Computed values

formula & space group & case & experiment & functional & remark & computed energy band gap [eV] \\
\hline
Cd$_3$PBi & Cmme & - & - & RPBE & - & 0.00 \\
wurtzite BeTe & - & (0001)-plane biaxial strain: -3.6% & unstrained BeTe (F-43m): band gap = 2.8 eV (indirect) & GW (G0W0@LDA) & - & 2.66 \\
zinc-blende ZnS & F$\bar{4}$3m & under uniaxial strain of +1.5% in the [111] direction, other dimensions fixed & unstrained ZnS (zincblende, F-43m): band gap = 3.8 eV (direct) & MS2 & - & 2.40 \\
AlIn$_2$N$_3$ & P$\bar{3}$m1 & - & - & DFT-r2SCAN & - & 1.65 \\
ZrAg$_2$ & I4/mmm & - & - & LDA+SOC & - & 0.00 \\
LiMg2 & P-3m1 & - & - & DFT (LDA) & - & 0.00 \\
VSiCSn & - & ultrathin sheet & - & PW91 & not the ground state & 0.00 \\
HfSiC$_2$ & P$\bar{4}$m2 & - & - & LAK & - & 0.26 \\
2H-AlN & - & - & band gap = 6.2 eV (adamantine, 300 K) & GW (G0W0@PBEsol) & - & 5.78 \\
AuScSe$_2$ & P3m1 & - & - & DFT-PBE & - & 0.00 \\
Li2MgSi2O6 & R-3 & at 12 GPa & - & HSE06@PBE & - & 8.64 \\
T2-V$_5$B$_2$Si & - & - & - & DFT-PBE & - & 0.00 \\